Simulation summary

Within r2SCAN, MoFe4Ir in F-43m is found to have a colour CIELAB (L*) of 84, a colour CIELAB (a*) of -1, a colour CIELAB (b*) of 2 and a colour CIELAB (C*) of 3. Within r2SCAN, TaPd in P4/nmm is found to have a colour CIELAB (L*) of 79, a colour CIELAB (a*) of -3, a colour CIELAB (b*) of -1 and a colour CIELAB (C*) of 3. Within r2SCAN, EuCu4P3 in P4/mmm is found to have a colour CIELAB (L*) of 66, a colour CIELAB (a*) of 2, a colour CIELAB (b*) of -9 and a colour CIELAB (C*) of 9. Within r2SCAN, Hf2Ni2Cu in P4/mbm is found to have a colour CIELAB (L*) of 79, a colour CIELAB (a*) of 0.00, a colour CIELAB (b*) of 6 and a colour CIELAB (C*) of 6. Co5Ni3 in Cmmm was studied in r2SCAN, where its colour CIELAB (L*) equals 82, its colour CIELAB (a*) equals 4, its colour CIELAB (b*) equals -2 and its colour CIELAB (C*) equals 5. Nb3Ga2C in P4132 was studied in r2SCAN, where its colour CIELAB (L*) equals 79, its colour CIELAB (a*) equals 0.00, its colour CIELAB (b*) equals 6 and its colour CIELAB (C*) equals 6. Within r2SCAN, TbPdSb in P63/mmc is found to have a colour CIELAB (L*) of 76, a colour CIELAB (a*) of -2, a colour CIELAB (b*) of 10 and a colour CIELAB (C*) of 10. HfTi2Rh5 in Pbam was studied in r2SCAN, where its colour CIELAB (L*) equals 80, its colour CIELAB (a*) equals 2, its colour CIELAB (b*) equals -2 and its colour CIELAB (C*) equals 2.